First-principles data

TASK on r²SCAN+rVV10 geometries gives γ-InSe (R3m) with Cd on 3.12% of the In sites (5.3×10²⁰ cm⁻³) (bulk layered crystal, periodic array of neutral dopants, site beside 3 Se and 1 In (in its layer's lower half, along z), at the undoped r2SCAN+rVV10 lattice, site symmetry 3m, no spin-orbit coupling) (remark: the same calculation in HSE06 missed its lab check; another form is close in energy, and other methods may prefer it) a rise of the absorption edge (undoped host with as many holes in rigid bands) of 0.607 eV, an optical effective mass (undoped host with as many holes in rigid bands) of 0.579 m_e and a unscreened plasma energy (undoped host with as many holes in rigid bands) of 1.12 eV.

DFT-HSE06 predicts that interstitial Ta in zinc-blende GaAs in F-43m (charge +1, spin 1, about C3v symmetry, nucleus: Ga with 4 As at 2.44 to 2.48 Å, 4.75 Å from the atom with the most spin, mean of 3 alike) has a net spin on the atom (in its Voronoi cell) of 0.006 electrons and a net d spin on the atom (in its PAW sphere) of 0.002 electrons.